formula; symmetry; system; functional; remark; volume [Å³ per atom]
V2WMn2; R-3m; -; HSE; doubtful: a missing or small moment may come from starting with too little spin, or none; 12.5
HfSr₂SbO₆; P2₁/c, #14; -; r²SCAN; -; 13.9
strontium titanium hydride (SrTiH₄); R3̄m, #166; at 4 GPa; WC; -; 9.9
Co2AgS4; Fd-3m; at 5 GPa; GGA-PBEsol; -; 15.2
La₃B₂C₂N₂; C2/m, #12; -1% biaxial strain in the (100) plane; r²SCAN; -; 15.7
intermetallic NiAg₄; Immm, #71; -; r²SCAN; -; 15.9
Sr₂TeSeV₄O₁₆; C2/m, #12; at 3 GPa; GGA-PBEsol; -; 14.1
Al₄Mn₄Si₃Ge; I4mm, #107; no spin; GGA-PBEsol; -; 13.8
C2H4N2S2; P21/c; -; HSE06+D3; -; 12.5
FeIr6Cu; P4/mmm; -3.6% uniaxial strain along [110]; PET-OMat-S (machine-learned potential); -; 13.6
lead mercury tin sulfide (Pb₂HgSnS₄); Pmm2, #25; -; SevenNet-0 (machine-learned potential); -; 25.2
MgAl2B6; P6/mmm; -; SCAN; -; 8.7